DFT results

## V₂C in P-3m1, no. 164, on the lattice of Ta2C
r2SCAN meta-GGA results
electronic DOS in a window of about ±0.2 eV centered on the Fermi energy: 0.868 states/eV per atom
average Fermi velocity: 1.707 10⁵ m/s

## Fe₂Co₃Ni₃ in P4mm, no. 99
EAM (force field) results
remark: without LO-TO splitting
highest optical phonon frequency at Γ: 311 cm^-1

## Ba₂YInSe₅ in Cmc2₁, no. 36, +1.5% biaxial strain in the (001) plane
r2SCAN meta-GGA results
orientationally averaged effective hole mass (harmonic average): 0.577 m_0
strain energy per atom: 2.451 meV per atom
mean in-plane stress (negative in compression): 0.903 GPa

## WPtS4 in P-6m2, +2% biaxial strain in the (0001) plane
DFT (PBE) results
theoretical VBM–CBM gap: 0.0 eV

## AgP2SbSe6 in C2
PBE+D3(BJ) results
theoretical direct band gap: 0.922 eV

## Be₃MgO₄ in Pm, no. 6
DFT-LDA results
elastic-constant Debye temperature TD: 908.7 K

## Ni4SiGe3 in R3
r2SCAN+rVV10 results
remark: doubtful: it includes the strain energy of another functional's geometry
ΔHf: -0.1 eV/atom

## SnSiC2 in P63mc
DFT (PBEsol) results
εs: 12

## ordered Cd₀.₅Zn₀.₅S₀.₅Se₀.₅ in Pmm2, no. 25
DFT (PBEsol) results
orientationally averaged effective hole mass (harmonic average): 0.232 m_0

## MnTe in P63/mmc
DFT-LDA results
remark: doubtful
DOS(EF): 0.999 states/eV per atom

## ScInAlN3 in P3m1, -2.25% biaxial strain in the (10-10) plane
DFT-LDA results
remark: doubtful
strain energy per atom: 16.60 meV per atom

## In2PSb in P-4m2, +2.4% shear strain between [100] and [001]
PET-OMat-S (machine-learned potential) results
remark: without LO-TO splitting
highest optical phonon frequency at Γ: 264 cm^-1

## Fe2CoMn in R3m, on the lattice of Fe2CoPt
DFT (PBE) results
electronic DOS in a window of about ±0.2 eV centered on the Fermi energy: 1.143 states/eV per atom
average Fermi velocity: 2.549 10⁵ m/s
spin polarization near the Fermi level: -30.87 %
largest on-site spin moment: 2.899 Bohr magnetons

## GaAlNAs in Pmm2
DFT-LDA results
electronic DOS in a window of about ±0.2 eV centered on the Fermi energy: 0.147 states/eV per atom

## Li₂Sr₆SbAsO₁₂ in R-3, no. 148
DFT (PBEsol) results
atomic volume: 13 Å³/atom

## θ-TaN in P-6m2, no. 187
AM05 results
remark: doubtful: it includes the strain energy of another functional's geometry
ΔHf: -1.2 eV/atom
lab value: TaN (phase not stated): formation enthalpy -252.4 kJ/mol (298 K)